Calculated properties

Crystal; System; Theory; Result
gaseous 1,2,4,5-C6H2F4⁺; doublet, cation of: 1,2,4,5-tetrafluorobenzene; ωB97X-D3(BJ); zero-point energy 1.870 eV
gaseous SiMe2(NMe2)⁺; singlet, cation of: (dimethylamido)dimethylsilicon; ωB97X-D3(BJ); zero-point energy 4.318 eV
gaseous HfMeCl3⁻; doublet, anion of: trichloro(methyl)hafnium; ωB97X-D3(BJ); "zero-point energy 1.007 eV; harmonic frequency of the softest vibrational mode 64 cm-1; harmonic wavenumber of the highest-frequency mode 3113 cm-1"
gaseous SiMe(NMe2)3; name: tris(dimethylamino)(methyl)silane; ωB97X-D3(BJ); zero-point energy 7.821 eV
gaseous Nb(OEt)2⁺; triplet, cation of: diethoxoniobium; ωB97X-D3(BJ); zero-point energy 3.851 eV
gaseous AlF3(PMe3)⁺; doublet, in loosely held pieces, cation of: trifluoro(trimethylphosphine)aluminium; ωB97X-D3(BJ); zero-point energy 3.313 eV
gaseous BCl2(OiPr)⁺; doublet, cation of: dichloro(isopropoxy)borane; ωB97X-D3(BJ); zero-point energy 2.791 eV
gaseous SiH2(iPr)⁺; singlet, cation of: dihydrido(isopropyl)silicon; ωB97X-D3(BJ); zero-point energy 3.002 eV
gaseous Ni(CO)3(thf)⁻; doublet, in loosely held pieces, anion of: tricarbonyl(tetrahydrofuran)nickel; ωB97X-D3(BJ); zero-point energy 3.852 eV
gaseous WOCl4(OMe2); name: tetrachloro(dimethyl ether)oxotungsten; ωB97X-D3(BJ); zero-point energy 2.508 eV
gaseous AlCl; name: aluminium monochloride; ωB97X-D3(BJ); "zero-point energy 0.030 eV; ω_e 486 cm-1"
gaseous TiF(NMe2)⁺; doublet, cation of: (dimethylamido)fluorotitanium; ωB97X-D3(BJ); zero-point energy 2.300 eV
gaseous BOCl2; name: dichlorooxoboron; ωB97X-D3(BJ); zero-point energy 0.239 eV
gaseous FeCp(SiH3)(CO)2⁺; doublet, cation of: dicarbonyl(cyclopentadienyl)(silyl)iron; ωB97X-D3(BJ); zero-point energy 3.546 eV
gaseous NbO(OH)⁺; doublet, cation of: hydroxooxoniobium; ωB97X-D3(BJ); zero-point energy 0.433 eV
gaseous Sc(MeCp)2; name: bis(methylcyclopentadienyl)scandium; ωB97X-D3(BJ); zero-point energy 6.076 eV
gaseous SiF3(acac)⁺; doublet, rearranged, cation of: (acetylacetonato)trifluorosilane; ωB97X-D3(BJ); zero-point energy 3.316 eV
gaseous GeS; name: germanium monosulfide; ωB97X-D3(BJ); "zero-point energy 0.039 eV; ω_e 624 cm-1"
gaseous Co(CO)(NO)(N2)⁺; doublet, cation of: carbonyl(dinitrogen)(nitrosyl)cobalt; ωB97X-D3(BJ); "zero-point energy 0.608 eV; harmonic frequency of the softest vibrational mode 35 cm-1; harmonic wavenumber of the highest-frequency mode 2498 cm-1"
gaseous MoCp(CO)2; name: dicarbonyl(cyclopentadienyl)molybdenum; ωB97X-D3(BJ); zero-point energy 2.769 eV
gaseous Pt(cod); name: (1,5-cyclooctadiene)platinum; ωB97X-D3(BJ); zero-point energy 4.998 eV
gaseous Hf(NCO)2⁺; doublet, cation of: bis(isocyanato)hafnium; ωB97X-D3(BJ); "zero-point energy 0.727 eV; harmonic frequency of the softest vibrational mode 31 cm-1; harmonic wavenumber of the highest-frequency mode 2382 cm-1"
gaseous Mn(CO)3; name: tricarbonylmanganese; ωB97X-D3(BJ); "zero-point energy 0.624 eV; harmonic frequency of the softest vibrational mode 36 cm-1; harmonic wavenumber of the highest-frequency mode 2178 cm-1"
gaseous MoSF4⁻; doublet, anion of: tetrafluorosulfidomolybdenum; ωB97X-D3(BJ); "zero-point energy 0.280 eV; harmonic frequency of the softest vibrational mode 93 cm-1; harmonic wavenumber of the highest-frequency mode 637 cm-1"
gaseous SbClBr2⁺; doublet, cation of: dibromochloroantimony; ωB97X-D3(BJ); zero-point energy 0.078 eV
gaseous H3PO3; name: phosphonic acid; ωB97X-D3(BJ); "zero-point energy 1.192 eV; harmonic frequency of the softest vibrational mode 126 cm-1; harmonic wavenumber of the highest-frequency mode 3862 cm-1"
gaseous P(CF3); name: (trifluoromethyl)phosphorus; ωB97X-D3(BJ); "zero-point energy 0.385 eV; harmonic frequency of the softest vibrational mode 261 cm-1; harmonic wavenumber of the highest-frequency mode 1182 cm-1"
gaseous SiMe3⁺; singlet, cation of: trimethylsilyl radical; ωB97X-D3(BJ); zero-point energy 2.983 eV
gaseous RuO3F; name: fluorotrioxoruthenium; ωB97X-D3(BJ); "zero-point energy 0.314 eV; harmonic frequency of the softest vibrational mode 195 cm-1; harmonic wavenumber of the highest-frequency mode 1056 cm-1"
gaseous Cu(PMe3)⁺; singlet, cation of: (trimethylphosphine)copper; ωB97X-D3(BJ); zero-point energy 3.149 eV
gaseous WOF2⁻; doublet, anion of: difluorooxotungsten; ωB97X-D3(BJ); zero-point energy 0.166 eV
gaseous Zr(SiCl3)Cl3⁺; doublet, rearranged, cation of: trichloro(trichlorosilyl)zirconium; ωB97X-D3(BJ); "zero-point energy 0.285 eV; harmonic frequency of the softest vibrational mode 14 cm-1; harmonic wavenumber of the highest-frequency mode 713 cm-1"